Within r2SCAN meta-GGA, V6CrRu (P4/mmm) is found to have a D(E) averaged from about 0.4 eV below to about 0.4 eV above EF of 1.062 states/eV per atom.

ordered Mo1.5W0.5S3 (Pm, No. 6) was studied in r2SCAN meta-GGA, where its D(E) averaged from about 0.4 eV below to about 0.4 eV above EF equals 0.359 states/eV per atom and its mixing enthalpy with respect to P21/m Mo2S3 and P21/m W2S3 equals -10.69 meV atom⁻¹.

Within DFT (PBEsol), MnZn6Ga6 (C2/m, No. 12) is found to have a D(E) averaged from about 0.4 eV below to about 0.4 eV above EF of 0.428 states/eV per atom, a DOS spin polarization near EF of -24.87 % and a max. atomic spin moment ms of 2.330 μ_B.

Within BEEF-vdW, Mg3Y3IrCuZn (P3, No. 143) is found to have a D(E) averaged from about 0.4 eV below to about 0.4 eV above EF of 0.786 states/eV per atom.

Within DFT (PBEsol), LaYMg2Cd4 (P4/mmm, No. 123) is found to have a D(E) averaged from about 0.4 eV below to about 0.4 eV above EF of 0.380 states/eV per atom, a Hill shear modulus of 27.46 GPa, a VRH Young's modulus of 71.11 GPa, an elastic stiffness c11 of 103.3 GPa, an elastic stiffness c12 of 23.63 GPa and an elastic stiffness c13 of 46.83 GPa.

Bromine on the selenium site (Br_{Se}) (site 1 of 3) in TaSn2S3Se3 (P3m1, No. 156) (8.33% Br doping) was studied in r2SCAN+D3(BJ), where its D(E) averaged from about 0.4 eV below to about 0.4 eV above EF equals 0.330 states/eV per atom.

Within DFT (PBEsol), Ti3Co2Si3 (Cmcm, No. 63) is found to have a D(E) averaged from about 0.4 eV below to about 0.4 eV above EF of 0.785 states/eV per atom.

Within HSE06 hybrid DFT, nitrogen on the carbon site (N_{C}) (site 1 of 2) in Ta4GaC3 (P63/mmc, No. 194) (5.56% N doping) is found to have a D(E) averaged from about 0.4 eV below to about 0.4 eV above EF of 0.260 states/eV per atom.

Within vdW-DF2, Ru5Pt7 (Cm, No. 8) is found to have a D(E) averaged from about 0.4 eV below to about 0.4 eV above EF of 1.073 states/eV per atom.

Within r2SCAN+SOC, HfTi7Zn4N4 (C2/m) (close pair) is found to have a D(E) averaged from about 0.4 eV below to about 0.4 eV above EF of 0.474 states/eV per atom.

Cd substituting for Ca in CaRhGe3 (I4mm) (1 in 5) was studied in HISS, where its D(E) averaged from about 0.4 eV below to about 0.4 eV above EF equals 0.284 states/eV per atom.

Within r2SCAN+SOC, Ba4SrIn6 (P-6m2, No. 187) is found to have a D(E) averaged from about 0.4 eV below to about 0.4 eV above EF of 0.647 states/eV per atom.

Within DFT (PBEsol), BaNiCu2 (R-3m, No. 166) is found to have a D(E) averaged from about 0.4 eV below to about 0.4 eV above EF of 0.622 states/eV per atom.

Within r2SCAN meta-GGA, tin on the gallium site (Sn_{Ga}) in Hf4FeGa (P4/mcc, No. 124) (substituted fraction x = 1/4) is found to have a D(E) averaged from about 0.4 eV below to about 0.4 eV above EF of 0.934 states/eV per atom.

The neutral nitrogen vacancy (V_{N}) (next to 4 Ti and 2 Zr) in CrTi2ZrN4 (P4/mmm, No. 123) (32-atom host supercell) was studied in DFT (PBEsol), where its D(E) averaged from about 0.4 eV below to about 0.4 eV above EF equals 0.420 states/eV per atom, its DOS spin polarization near EF equals 5.54 % and its max. atomic spin moment ms equals 2.327 μ_B.

Within mBEEF, Au substituting for Pd (site 2 of 3) in Ca4Pd3Sb8 (P-4m2) (1 in 6) is found to have a D(E) averaged from about 0.4 eV below to about 0.4 eV above EF of 0.585 states/eV per atom.

Within DFT (PBEsol), FePdPt3 (P-1, No. 2) is found to have a D(E) averaged from about 0.4 eV below to about 0.4 eV above EF of 0.998 states/eV per atom, a DOS spin polarization near EF of -16.07 % and a max. atomic spin moment ms of 3.125 μ_B.

Within r2SCAN meta-GGA, Ti substituting for Hf in Hf4Mn (I4/m) (1 in 20) is found to have a D(E) averaged from about 0.4 eV below to about 0.4 eV above EF of 0.883 states/eV per atom.

Within rVV10, a neutral Bi interstitial in Zr6BiSb (Pm-3) (32-atom cell) is found to have a D(E) averaged from about 0.4 eV below to about 0.4 eV above EF of 1.079 states/eV per atom.

Ti2PdSi2 (P4/mbm, No. 127) was studied in DFT-LDA, where its D(E) averaged from about 0.4 eV below to about 0.4 eV above EF equals 0.607 states/eV per atom.

Within r2SCAN+SOC, the neutral zirconium vacancy (V_{Zr}) (site 1 of 3) in Zr6NbC7 (R-3m, No. 166) (42-atom host supercell) (remark: doubtful: the cell's symmetry or starting geometry may have kept it from a lower structure) is found to have a D(E) averaged from about 0.4 eV below to about 0.4 eV above EF of 0.270 states/eV per atom.

Within HSE06 hybrid DFT, V6RhSi (Pm-3, No. 200) is found to have a D(E) averaged from about 0.4 eV below to about 0.4 eV above EF of 0.743 states/eV per atom.

Si2Te3 (P-31m) was studied in HSE06 hybrid DFT, where its D(E) averaged from about 0.4 eV below to about 0.4 eV above EF equals 0.259 states/eV per atom.

Within r2SCAN meta-GGA, the neutral germanium vacancy (V_{Ge}) (9-fold site) in BaRh6Ge4 (P-6m2, No. 187) (33-atom host supercell) is found to have a D(E) averaged from about 0.4 eV below to about 0.4 eV above EF of 0.605 states/eV per atom.